Crystal, Space group, Functional, Result, experimental value
trigonal Br4Fr3Ra2Sb, "P-3m1, no. 164", r2SCAN+rVV10, crystallographic density D_x 5.40 g cm⁻³; energy relative to competing phases 70 meV atom⁻¹, -
monoclinic Cr5LiS8, "C2/m, no. 12", r2SCAN meta-GGA, crystallographic density D_x 3.61 g cm⁻³; energy relative to competing phases 83 meV atom⁻¹; cohesive energy of the solid 4.08 eV per atom; DOS at E_F 0.31 per eV per atom, -
CsRbB11C, P4mm, r2SCAN meta-GGA, crystallographic density D_x 3.75 g cm⁻³; energy relative to competing phases 65 meV atom⁻¹; cohesive energy of the solid 5.50 eV per atom; DOS at E_F 0.16 per eV per atom, -
tetragonal As3Ca5, "I4/mcm, no. 140", DFT (PBE), crystallographic density D_x 3.27 g cm⁻³; energy relative to competing phases 50 meV atom⁻¹; cohesive energy of the solid 3.37 eV per atom; DOS at E_F 0.06 per eV per atom, "As3Ca5 (Mn5Si3 type, P63/mcm): density 3.42 g/cm³ (X-ray density)"
monoclinic Cr2Gd, "C2, no. 5", r2SCAN+rVV10, crystallographic density D_x 6.97 g cm⁻³; energy relative to competing phases 253 meV atom⁻¹; cohesive energy of the solid 3.68 eV per atom; DOS at E_F 0.91 per eV per atom, -
double perovskite CuIrO6Sr2, -, r2SCAN meta-GGA, crystallographic density D_x 7.16 g cm⁻³; DOS at E_F 0.16 per eV per atom, -
rhombohedral Al6AuDy2Si4, "R-3m, no. 166", DFT (PBE), crystallographic density D_x 5.15 g cm⁻³; energy relative to competing phases 7 meV atom⁻¹; DOS at E_F 0.24 per eV per atom, -
monoclinic Ca2O6SnZr, "P2_1/c, no. 14", DFT (PBE), crystallographic density D_x 4.94 g cm⁻³; energy relative to competing phases 1 meV atom⁻¹; cohesive energy of the solid 5.96 eV per atom, -